First-principles data

N2NbTi (P4/mmm) by PW91+SOC -> density of states N(E) averaged over approximately EF ± 0.2 eV 0.465 states/eV per atom, ⟨vF⟩ 7.872 10⁵ m/s
tetragonal BaO3Ti (P4mm), -0.5% strain applied along the [001] axis by GLLB-SC -> theoretical band-gap energy 3.8 eV [expt.: BaO3Ti (P4mm): band gap = 3.2 eV (undoped)]